MnSeO4 in No. 63 / HSE06 / calculated bandgap 3.83 eV
V5PS3 in No. 8 / r2SCAN / calculated bandgap 0.00 eV